Calculated properties

r2SCAN gives tetragonal Ba$_{2}$ZrS$_{2}$Se$_{2}$ (I4/mmm) a theoretical E$_{g}$ of 0.77 eV.
PET-OMat-S (machine-learned potential) gives trigonal Ga$_{3}$BN$_{3}$P (P3m1) a lowest zone-centre optic mode frequency (negative when imaginary) of 96.04 cm⁻¹.